First-principles data

crystal; system; theory; remark; thermochemical onset at 0 K [eV]
F⁺ fragment ion production via e⁻ + IrH2F2 → IrH2F + F⁺ + 2e⁻ in the gas phase; -; PBE0-D3(BJ)//ωB97X-D3(BJ); not checked against measurements; 21.57
Cl⁺ fragment ion production via e⁻ + Mg(SiH3)Cl → Mg(SiH3) + Cl⁺ + 2e⁻ in the gas phase; -; CCSD(T)//ωB97X-D3(BJ); not checked against measurements; 17.78
gas-phase ion-pair formation e⁻ + WCpH2 → WH2⁺ (rearranged) + Cp⁻ + e⁻; -; CCSD(T)//ωB97X-D3(BJ); "not checked against measurements; a ground state's spin is unsure"; 10.68
gas-phase ion-pair formation e⁻ + In(iPr)2 → In(iPr)⁺ + iPr⁻ + e⁻; -; ωB97M-V//ωB97X-D3(BJ); not checked against measurements; 7.69
Br⁺ fragment ion production via e⁻ + CClBr2I → CClBrI + Br⁺ + 2e⁻ in the gas phase; -; B2GP-PLYP-D3(BJ)//ωB97X-D3(BJ); this method's mean absolute error is over its lab check's limit; 13.88
reaction Si(SiH3)F(g) + e⁻ → SiF⁻(g) + SiH3(g); -; B2GP-PLYP-D3(BJ)//ωB97X-D3(BJ); not checked against measurements; 1.57
gas-phase dissociative electron attachment e⁻ + TaCl4(acac) → TaCl4⁻ + acac; acac: acetylacetonato; ωB97M-V//ωB97X-D3(BJ); "not checked against measurements; a ground state's spin is unsure"; 2.32
F⁺ fragment ion production via e⁻ + PF5 → PF4 + F⁺ + 2e⁻ in the gas phase; -; r²SCAN-D4//ωB97X-D3(BJ); not checked against measurements; 22.94
gas-phase ion-pair dissociation e⁻ + GaOBr → GaO⁺ + Br⁻ + e⁻; -; r²SCAN-D4//ωB97X-D3(BJ); not checked against measurements; 9.83
I⁺ fragment ion production via e⁻ + SiBr2I2 → SiBr2I + I⁺ + 2e⁻ in the gas phase; -; PBE0-D3(BJ)//ωB97X-D3(BJ); not checked against measurements; 13.23
O atom elimination from MoO(OH)2 upon gas-phase electron capture to leave the Mo(OH)2⁻ anion; -; PBE0-D3(BJ)//ωB97X-D3(BJ); "not checked against measurements; a ground state's spin is unsure"; 5.93
the gas-phase dissociative electron attachment e⁻ + InO2 → InO + O⁻; -; CCSD(T)//ωB97X-D3(BJ); not checked against measurements; 1.05
gas-phase ion-pair formation e⁻ + GeMe3(dmae) → GeMe2(dmae)⁺ + CH3⁻ + e⁻; dmae: 2-dimethylaminoethoxo; B2GP-PLYP-D3(BJ)//ωB97X-D3(BJ); not checked against measurements; 7.69
the gas-phase dissociative ionization e⁻ + TaMe → Ta⁺ + CH3 + 2 e⁻; -; CCSD(T)//ωB97X-D3(BJ); "not checked against measurements; an atom's spin-orbit lowering may be too small"; 10.08
F⁺ fragment ion production via e⁻ + CH2FCN → CH2CN + F⁺ + 2e⁻ in the gas phase; parent molecule: fluoroacetonitrile; B2GP-PLYP-D3(BJ)//ωB97X-D3(BJ); this method's mean absolute error is over its lab check's limit; 21.52
gas-phase ion-pair formation e⁻ + CuCp(CNMe) → CuCp⁺ + CNMe⁻ (as loosely held pieces) + e⁻; CNMe: methyl isocyanide; PBE0-D3(BJ)//ωB97X-D3(BJ); not checked against measurements; 10.02